K₃AuSn₄ (Pmmn), external pressure of 1 GPa by HSE06 => calculated minimum vertical band gap 0.966 eV
H₃PSe₄ (Cm) by GLLB-SC => calculated minimum vertical band gap 3.497 eV